[r2SCAN] monoclinic BaSrCaLaTe4 in No. 10: θD^el = 210.5 K
[optPBE-vdW] CO in Fm-3m: θD^el = 1035 K; vs observed: CO (α, Pa-3): Debye temperature = 103.3 K (calorimetric, low-temperature limit)
[PBEsol] tetragonal TaAu in No. 123: θD^el = 275.7 K
[SevenNet-0 (machine-learned potential)] orthorhombic TaNiGe in No. 44: θD^el = 216.6 K
[PBEsol] CaSbO3 in R-3: θD^el = 468.3 K
[HSE06] monoclinic yttrium disulfide in No. 12, at the lattice parameters of LuS2: θD^el = 356.6 K
[r2SCAN] orthorhombic Co2AuAl4 in No. 44: θD^el = 377.3 K
[PBEsol] tetragonal NaAlSiSe4 in No. 82: θD^el = 202.5 K
[PBEsol] La3Cu2Sn4 in C2/m, on the lattice of La3Au2Sn4: θD^el = 244.4 K
[PBEsol] orthorhombic MgCd2SSe2 in No. 44: θD^el = 209.3 K
[LDA] rhombohedral Sr2RhAl in No. 160: θD^el = 125.5 K
[PET-OMAD-S (machine-learned potential)] orthorhombic Al3N2P in No. 36: θD^el = 775.4 K
[PBEsol] orthorhombic RbIn3I4 in No. 65: θD^el = 111.2 K
[PBEsol] IrBiTe in Pmn21: θD^el = 254.0 K
[PBEsol] orthorhombic HfNiGa2 in No. 63: θD^el = 363.5 K
[PBEsol] La4ScGa3O12 in P-1: θD^el = 497.1 K
[vdW-DF2] cubic plutonium telluride in No. 221: θD^el = 154.4 K
[PET-OMat-S (machine-learned potential)] Ga4N3P in Amm2: θD^el = 525.3 K
[PBEsol] monoclinic Sc3Au2Zn2Sn2 in No. 8: θD^el = 281.0 K
[GFN1-xTB (tight binding)] orthorhombic ordered Al0.25Ga0.75N in No. 25: θD^el = 476.6 K
[r2SCAN] trigonal GaPbIO6 in No. 149: θD^el = 367.5 K
[PBEsol] tetragonal La2NAs in No. 123: θD^el = 331.6 K
[PBEsol] triclinic ScAu3O6 in No. 2: θD^el = 292.1 K
[HSE06] L10 VRh: θD^el = 447.3 K
[PBEsol] trigonal NaAlTe2 in No. 164: θD^el = 235.3 K
[PET-MAD-S 1.6 (machine-learned potential)] trigonal Cs3H2F in No. 164: θD^el = 156.6 K
[r2SCAN] orthorhombic Hf3V2In3 in No. 71: θD^el = 229.9 K
[r2SCAN] orthorhombic TiV2Ga3 in No. 65: θD^el = 466.3 K
[PBEsol] monoclinic Sc6SnTe4S in No. 12: θD^el = 301.7 K
[r2SCAN] orthorhombic Ti5Ga3 in No. 65: θD^el = 392.6 K
[r2SCAN] monoclinic AsNO in No. 9: θD^el = 364.7 K
[MACE-MPA-0 (machine-learned potential)] tetragonal FePt6Pd in No. 139: θD^el = 277.6 K